DFT results

compound	space group	expt.	method	result
Sr-hardystonite (distrontium zinc disilicate)	-	-	r2SCAN	electronic permittivity 2.83; ionic permittivity 5.33; refractive index 1.68; birefringence 0.010; reflectance below the gap 0.065; electronic polarisability 15.0 Å³ per formula unit
rock-salt ZnO	Fm-3m	ZnO (P63mc): electronic permittivity = 3.7 (optical frequencies); ZnO (zincite, P63mc): refractive index = 2.013 (at 589 nm), size of the birefringence = 0.016 (at 589 nm, natural crystal, 99.63% ZnO)	r2SCAN	electronic permittivity 4.76; ionic permittivity 19.7; refractive index 2.18; birefringence 0.000; reflectance below the gap 0.138; electronic polarisability 2.58 Å³ per formula unit
Sn₃Sr₂O₈	P6₃mc	-	r2SCAN	electronic permittivity 3.40; ionic permittivity 5.38; refractive index 1.84; birefringence 0.164; reflectance below the gap 0.088; electronic polarisability 21.4 Å³ per formula unit
In₂AsP	P4̄m2	-	HSE06	electronic permittivity 10.2; refractive index 3.20; birefringence 0.005; reflectance below the gap 0.274; electronic polarisability 19.3 Å³ per formula unit
Cs3ZnCl5	I4/mcm	-	r2SCAN and r2SCAN+rVV10	electronic permittivity 2.63; ionic permittivity 3.07; refractive index 1.62; birefringence 0.003; reflectance below the gap 0.056; electronic polarisability 25.0 Å³ per formula unit
Sc₂ZnO₄ spinel	-	-	HSE06	electronic permittivity 3.82; refractive index 1.96; birefringence 0.000; reflectance below the gap 0.104; electronic polarisability 9.61 Å³ per formula unit
potassium barium orthophosphate (KBaPO₄)	Pnma	-	r2SCAN	electronic permittivity 2.75; ionic permittivity 6.69; refractive index 1.66; birefringence 0.008; reflectance below the gap 0.061; electronic polarisability 9.60 Å³ per formula unit
ZrMnTlF₇	Cmcm	-	r2SCAN+U and HSE06	electronic permittivity 2.52; refractive index 1.59; birefringence 0.019; reflectance below the gap 0.051; electronic polarisability 12.2 Å³ per formula unit; highest polar longitudinal frequency 590 cm-1
BeGeAsP	Cc	-	r2SCAN	electronic permittivity 10.4; ionic permittivity 1.12; refractive index 3.22; birefringence 0.074; reflectance below the gap 0.277; electronic polarisability 13.4 Å³ per formula unit
CoLi₆Cl₈	Fm3̄m	-	HSE06	electronic permittivity 2.91; refractive index 1.71; birefringence 0.000; reflectance below the gap 0.068; electronic polarisability 24.8 Å³ per formula unit
krausite (KFe(SO₄)₂·H₂O)	-	refractive index = 1.65 (krausite, at 589 nm, single value)	r2SCAN+U and HSE06	electronic permittivity 2.67; ionic permittivity 4.73; refractive index 1.63; birefringence 0.141; reflectance below the gap 0.058; electronic polarisability 15.4 Å³ per formula unit
MnSrOSe	P2₁/m	-	r2SCAN and HSE06	electronic permittivity 4.29; ionic permittivity 4.22; refractive index 2.07; birefringence 0.173; reflectance below the gap 0.122; electronic polarisability 11.1 Å³ per formula unit
Cu3ScO6	Cmmm	-	r2SCAN and HSE06	electronic permittivity 9.73; ionic permittivity 8.02; refractive index 3.12; birefringence 0.088; reflectance below the gap 0.265; electronic polarisability 18.0 Å³ per formula unit
TiFe₃Bi₃BaO₁₂	R3	-	HSE06	electronic permittivity 5.81; refractive index 2.41; birefringence 0.132; reflectance below the gap 0.171; electronic polarisability 37.4 Å³ per formula unit
Mg₃CaO₄	Pmmm	-	r2SCAN	electronic permittivity 3.23; ionic permittivity 13.4; refractive index 1.80; birefringence 0.016; reflectance below the gap 0.081; electronic polarisability 8.57 Å³ per formula unit
CdSiN₂	Pna2₁	-	r2SCAN	electronic permittivity 5.25; ionic permittivity 5.46; refractive index 2.29; birefringence 0.084; reflectance below the gap 0.154; electronic polarisability 6.64 Å³ per formula unit
MnZnY₂O₆	P2₁/c	-	HSE06	electronic permittivity 4.95; refractive index 2.23; birefringence 0.052; reflectance below the gap 0.144; electronic polarisability 14.9 Å³ per formula unit
vanadium(II) selenide (VSe)	P6₃/mmc	-	r2SCAN and HSE06	electronic permittivity 8.22; ionic permittivity 1.85; refractive index 2.87; birefringence 0.144; reflectance below the gap 0.233; electronic polarisability 6.21 Å³ per formula unit
Pb2UTeO8	P21/c	-	r2SCAN	electronic permittivity 4.89; ionic permittivity 16.7; refractive index 2.21; birefringence 0.063; reflectance below the gap 0.142; electronic polarisability 24.2 Å³ per formula unit
Mg₂CuLaS₄	Cmcm	-	HSE06	electronic permittivity 6.19; refractive index 2.49; birefringence 0.106; reflectance below the gap 0.182; electronic polarisability 23.4 Å³ per formula unit
Nb₂Sr₆O₁₁	P1	-	HSE06	electronic permittivity 3.58; refractive index 1.89; birefringence 0.021; reflectance below the gap 0.095; electronic polarisability 32.3 Å³ per formula unit
Cu₂YLaO₂S₂	P4mm	-	HSE06	electronic permittivity 5.98; refractive index 2.45; birefringence 0.181; reflectance below the gap 0.176; electronic polarisability 19.1 Å³ per formula unit
3R-silver chromium dioxide	-	-	r2SCAN+U and HSE06	electronic permittivity 5.93; ionic permittivity 3.32; refractive index 2.44; birefringence 0.110; reflectance below the gap 0.175; electronic polarisability 7.14 Å³ per formula unit
GaPSe₂S₂	P1	-	HSE06	electronic permittivity 5.72; refractive index 2.39; birefringence 0.100; reflectance below the gap 0.168; electronic polarisability 21.0 Å³ per formula unit